Calculated properties

Compound & Space group & Case & Method & Remark & Result \\
\hline
one Ir atom on free-standing monolayer 1H-MoS2 with a 21.8° tilt boundary of pentagons and heptagons, with S-S bonds & - & - & rev-vdW-DF2 on r2SCAN+rVV10 geometries & the same calculation in r2SCAN+rVV10 missed its lab check & binding energy (at its deepest site, against the free atom, positive if bound) 7.92 eV; energy relative to an adatom on the pristine sheet (at its deepest site) -4.47 eV \\
Cu (copper) & Fm$\bar{3}$m, cubic & complex of two silicon atoms replacing two copper atoms, 108-site supercell, pair separation 3.66 Å, lattice-site separation 3.57 Å, 4 common host neighbors & PBEsol on rescaled r2SCAN geometries & the same calculation in r2SCAN missed its lab check on indium's pairs in Cu and Ag; may not be converged with the k-mesh & binding energy (positive if they attract) -0.035 eV \\
single Li atom on free-standing graphene with a six-atom vacancy (one ring removed) whose 6 edge atoms are each terminated by one F & - & - & r2SCAN+rVV10 & this method missed its lab check & binding energy (at its deepest site, against the free atom, positive if bound) 3.03 eV; energy relative to bulk Li (at its deepest site) -1.41 eV; energy relative to an adatom on the pristine sheet (at its deepest site) -1.64 eV \\
one Ti atom on free-standing monolayer 1H-MoS2 with a vacancy of one Mo and three of its S neighbours (cut from the upper face) & - & - & rev-vdW-DF2 on r2SCAN+rVV10 geometries & the same calculation in r2SCAN+rVV10 missed its lab check & binding energy (at its deepest site, against the free atom, positive if bound) 7.32 eV; energy relative to an adatom on the pristine sheet (at its deepest site) -4.61 eV \\
single Ru atom on freestanding pristine monolayer 1T-SnS$_{2}$ & - & - & r2SCAN+rVV10 & this method missed its lab check; may not be converged & binding energy (at its deepest site, against the free atom, positive if bound) 4.72 eV; energy relative to the free atom (at the transition state for passing through) -2.90 eV; energy relative to bulk Ru (at its deepest site) 1.95 eV; energy relative to bulk Ru (at the transition state for passing through) 3.77 eV \\
Rh single atom on pristine 1H-phase MoS$_{2}$ monolayer, free-standing & - & - & rev-vdW-DF2 on r2SCAN+rVV10 geometries & the same calculation in r2SCAN+rVV10 missed its lab check & binding energy (at its deepest site, against the free atom, positive if bound) 3.29 eV; energy relative to the free atom (at the transition state for passing through) 0.72 eV \\
one W atom on free-standing monolayer 1H-MoSe2 with a vacancy of one Mo and all its six Se neighbours & - & - & HSE06+rVV10 on r2SCAN+rVV10 geometries & the same calculation in r2SCAN+rVV10 missed its lab check; the empty opening is metastable & binding energy (at its deepest site, against the free atom, positive if bound) 8.58 eV; energy relative to the free atom (at the transition state for passing through) -7.11 eV; energy relative to an adatom on the pristine sheet (at its deepest site) -7.02 eV; energy relative to an adatom on the pristine sheet (at the transition state for passing through) -5.55 eV \\
one Mg atom on free-standing pristine monolayer 1H-TaS2 & - & - & rev-vdW-DF2 & the same calculation in r2SCAN+rVV10 missed its lab check & binding energy (at its deepest site, against the free atom, positive if bound) 2.50 eV; energy relative to the free atom (at the transition state for passing through) 1.73 eV; energy relative to bulk Mg (at its deepest site) -1.13 eV; energy relative to bulk Mg (at the transition state for passing through) 3.10 eV \\
Sr adatom on free-standing 1H-MoS$_{2}$ monolayer with a Mo monovacancy & - & - & r2SCAN+rVV10 & this method missed its lab check & binding energy (at its deepest site, against the free atom, positive if bound) 5.44 eV; energy relative to the free atom (at the transition state for passing through) -4.30 eV; energy relative to bulk Sr (at its deepest site) -3.46 eV; energy relative to bulk Sr (at the transition state for passing through) -2.32 eV; energy relative to an adatom on the pristine sheet (at its deepest site) -3.71 eV; energy relative to an adatom on the pristine sheet (at the transition state for passing through) -2.58 eV \\
single-atom Cu on a suspended graphene sheet with a 4N-substituted divacancy rim & - & - & r2SCAN+rVV10 & this method missed its lab check & binding energy (at its deepest site, against the free atom, positive if bound) 6.04 eV; energy relative to bulk Cu (at its deepest site) -1.90 eV; energy relative to an adatom on the pristine sheet (at its deepest site) -5.41 eV \\
single-atom Al on a suspended graphene sheet with a 4N-substituted divacancy rim & - & - & HSE06+rVV10 on r2SCAN+rVV10 geometries & the same calculation in r2SCAN+rVV10 missed its lab check & binding energy (at its deepest site, against the free atom, positive if bound) 8.02 eV; energy relative to an adatom on the pristine sheet (at its deepest site) -6.88 eV \\
Al (aluminum) & Fm$\bar{3}$m, cubic & pair of substitutional tungsten (replacing aluminum) and interstitial oxygen atoms, 108-site supercell, pair distance 2.18 Å, no shared host neighbors, O coordinated to 3 Al & RPBE on rescaled r2SCAN geometries & not checked against measurements; takes r2SCAN's k-mesh correction, which is too large for this functional & binding energy (positive if they attract) -0.692 eV \\